Computed values

the lanthanum rhodium arsenide LaRhAs (I41md) (ε_biax = -1.5% in the (001) plane) was studied in PET-OMat-S (machine-learned potential), where its frequency of the lowest Γ-point optical mode (negative values denote imaginary frequencies) equals 55.21 1/cm.
L21 MnCo2Sn was studied in GGA-PBEsol, where its density of states N(E) averaged over approximately EF ± 0.2 eV equals 0.330 states/eV per atom, its average Fermi velocity equals 5.301 10⁵ m/s, its spin polarisation near the Fermi level equals 81.94 % and its maximum site-projected spin moment equals 3.146 μ_B. Measurements on MnCo2Sn (Fm-3m) find an ordered moment of 4 μB (L2_1, for Mn).
Within GGA-PBEsol, perovskite KMgF3 (Pm-3m) is found to have a highest zone-center phonon frequency of the computed cell of 496.9 1/cm.
Within HSE, the gadolinium nitride Gd2N (R-3m) is found to have a volume per atom of 22.1 Å³/atom.
Within GGA-PBEsol, the indium thallium aluminum antimonide In2TlAl2Sb5 (Imm2) is found to have a frequency of the lowest Γ-point optical mode (negative values denote imaginary frequencies) of 24.01 1/cm.
AgAuCdGeTe4 (I-4) was studied in SevenNet-l3i5 (machine-learned potential), where its ΔEf equals -0.18 eV atom⁻¹.
Within r²SCAN, the sodium palladium platinum selenide Na4PdPtSe4 (Cm) is found to have a mean interatomic distance between platinum and its 4 nearest neighbouring atoms of 2.481 Å and a mean interatomic distance between palladium and its 4 nearest neighbouring atoms of 2.487 Å.
Within LDA, the calcium iridium oxide CaIr2O6 (P-31m) is found to have a net magnetic moment μ of 0.21 μ_B/atom.